Calculated properties

With DFT (r2SCAN), we obtain for δ-Ni2Al3 (P-3m1) a thermal pressure coefficient along the a axis at 300 K of 4.2 MPa/K, a thermal pressure coefficient along the b axis at 300 K of 4.2 MPa/K and a temperature derivative of thermal pressure in the c direction at 300 K of 3.9 MPa/K.
Calculations on hexagonal GdTa$_7$O$_{19}$ (P$\bar{6}$c2) with DFT (r2SCAN) yield a thermal pressure coefficient along the a axis at 300 K of 4.4 MPa/K, a thermal pressure coefficient along the b axis at 300 K of 4.4 MPa/K and a temperature derivative of thermal pressure in the c direction at 300 K of 1.7 MPa/K.
With DFT (r2SCAN), we obtain for trigonal BaGe$_4$O$_9$ (barium tetragermanate) (P321) a thermal pressure coefficient along the a axis at 300 K of 1.5 MPa/K, a thermal pressure coefficient along the b axis at 300 K of 1.5 MPa/K and a temperature derivative of thermal pressure in the c direction at 300 K of 1.6 MPa/K.
Calculations on AlB2-type titanium diboride (P6/mmm) with DFT (r2SCAN) yield a thermal pressure coefficient along the a axis at 300 K of 3.5 MPa/K, a thermal pressure coefficient along the b axis at 300 K of 3.5 MPa/K and a temperature derivative of thermal pressure in the c direction at 300 K of 4.1 MPa/K.
Calculations on beta-PbO2 (P42/mnm) with DFT (r2SCAN) yield a thermal pressure coefficient along the a axis at 300 K of 1.6 MPa/K, a thermal pressure coefficient along the b axis at 300 K of 1.6 MPa/K and a temperature derivative of thermal pressure in the c direction at 300 K of 2.6 MPa/K.
With DFT (r2SCAN), we obtain for chalcopyrite ZnSnP2 (I-42d) a thermal pressure coefficient along the a axis at 300 K of 1.3 MPa/K, a thermal pressure coefficient along the b axis at 300 K of 1.3 MPa/K and a temperature derivative of thermal pressure in the c direction at 300 K of 1.4 MPa/K.
Calculations on hexagonal La$_3$NiInS$_7$ (P6$_3$) with DFT (r2SCAN) yield a thermal pressure coefficient along the a axis at 300 K of 1.5 MPa/K, a thermal pressure coefficient along the b axis at 300 K of 1.5 MPa/K and a temperature derivative of thermal pressure in the c direction at 300 K of 1.6 MPa/K.
Calculations on orthorhombic FeB (iron monoboride) (Cmcm) with DFT (r2SCAN) yield a thermal pressure coefficient along the a axis at 300 K of 5.3 MPa/K, a thermal pressure coefficient along the b axis at 300 K of 4.7 MPa/K and a temperature derivative of thermal pressure in the c direction at 300 K of 6.2 MPa/K.
Calculations on trigonal Hf$_2$(CN$_2$)N$_2$ (P$\bar{3}$m1) with DFT (r2SCAN) yield a thermal pressure coefficient along the a axis at 300 K of 3.6 MPa/K, a thermal pressure coefficient along the b axis at 300 K of 3.6 MPa/K and a temperature derivative of thermal pressure in the c direction at 300 K of 4.3 MPa/K.
With DFT (r2SCAN), we obtain for orthorhombic CuGe$_2$P$_3$ (Imm2) a thermal pressure coefficient along the a axis at 300 K of 1.7 MPa/K, a thermal pressure coefficient along the b axis at 300 K of 1.9 MPa/K and a temperature derivative of thermal pressure in the c direction at 300 K of 1.9 MPa/K.
Calculations on trigonal Ge$_3$SiO$_8$ (P3$_2$21) with DFT (r2SCAN) yield a thermal pressure coefficient along the a axis at 300 K of 1.0 MPa/K, a thermal pressure coefficient along the b axis at 300 K of 1.0 MPa/K and a temperature derivative of thermal pressure in the c direction at 300 K of 0.64 MPa/K.
With r2SCAN+rVV10, we obtain for r-boron monosulfide (R$\bar{3}$m) a thermal pressure coefficient along the a axis at 300 K of 1.7 MPa/K, a thermal pressure coefficient along the b axis at 300 K of 1.7 MPa/K and a temperature derivative of thermal pressure in the c direction at 300 K of 0.38 MPa/K.